DFT results

We ran DFT (PBEsol) on In4GaP4Sb (space group R3m, #160) and found that its E_f is -0.15 eV/atom.
We ran hybrid DFT (HSE06) on Pt3Si (space group Pm-3m, #221) and found that its E_f is -0.45 eV/atom. In the lab, Pt3Si (phase not stated) shows a formation enthalpy of -211 kJ/mol (298 K).
We ran DFT (r2SCAN) on W3Ge4 (space group I4/mmm) and found that its E_f is 0.12 eV/atom.
We ran DFT-LDA on V3PtN (space group Pm-3m) and found that its E_f is -0.98 eV/atom.
When Cu2AlBO4 (space group I-4, #82) is calculated with vdW-DF2, the E_f is -1.99 eV/atom.
We ran DFT-LDA on Pb2I3Br (space group P-3m1, #164) and found that its E_f is -0.81 eV/atom.
When LaAu4Al3 (space group P4/mmm, #123) is calculated with DFT (r2SCAN), the E_f is -0.59 eV/atom.
When Tl2NaSmCl6 (space group Fm-3m, #225) is calculated with DFT (PBEsol), the E_f is -1.55 eV/atom.
We ran MACE-MPA-0 (machine-learned potential) on Fe2PtPdNi4 (space group P4/mmm, #123) and found that its E_f is -0.11 eV/atom.
We ran MACE-MPA-0 (machine-learned potential) on Fe3Co2Ni5 (space group P3m1) and found that its E_f is 0.02 eV/atom.
When BaNiCu2 (space group R-3m, #166) is calculated with r2SCAN+rVV10, the E_f is 0.03 eV/atom.
When Co2NiPtAl4 (space group Pmm2, #25) is calculated with DFT (PBEsol), the E_f is -0.68 eV/atom.
We ran hybrid DFT (HSE06) on LiLaTe2 (space group R-3m, #166) and found that its E_f is -1.58 eV/atom.
When HfZrCuAuSn4 (space group Pmm2, #25) is calculated with DFT (r2SCAN), the E_f is -0.28 eV/atom.
When Pt4Rh2NiAl7 (space group C2/m) is calculated with PET-OMat-S (machine-learned potential), the E_f is -0.94 eV/atom.
When MgSn5O6 (space group P4mm, #99) is calculated with PBEsol+D3(BJ) (remark: doubtful: it includes the strain energy of another functional's geometry), the E_f is -1.54 eV/atom.